Calculated properties

rev-vdW-DF2 predicts that the band of the rock of CH3 bonded to Si (mixed with the antisymmetric Si-C stretch of CH3 bonded to Si; the 2nd highest in wavenumber of 3 such; 2 modes per cell) at the reacting site before the step O-SiMe3* + WF6 → O-WF5* + SiMe3F (earlier: SiMe3(NMe2) binds at O-H and loses NMe2 as HNMe2) on (101) surface of α-cristobalite SiO2 with 4.9 Q³ silanols/nm² (1.6 nm² cell) (remark: not checked against measurements) has an infrared intensity (per cell, field normal to the surface) of 0.4 km/mol. HSE predicts that the point defect W_i in monoclinic HfO2 in #14 (net spin 1 μB at charge -3 and 0 μB at charge -4) (remark: one charge is never the lowest (negative U); such energies were too low in their lab check) has a vertical photoionization energy (electron release from charge -4) of 1.20 eV. r²SCAN+rVV10 gives the band of the Si-H stretch of SiH bonded to three Si (2 modes per cell) beside the reacting site before the step Ge2H6(g) → GeH3* + GeH3* (at two bonded surface atoms (bare Si and bare Ge)) on Si(110) surface with all other sites capped by H (1.3 nm² cell) a harmonic wavenumber (intensity-weighted mean) of 2141 cm-1, an anharmonic wavenumber (Morse estimate) of 2060 cm-1 and a harmonic wavenumber with D in place of H of 1539 cm-1. r²SCAN gives the point defect Ag_B in zinc-blende BP in #216 a Bader charge of the Ag atom (defect charge +1) of 0.04 e, a Bader charge of the Ag atom (defect charge 0) of -0.03 e and a Bader charge of the Ag atom (defect charge -1) of -0.06 e.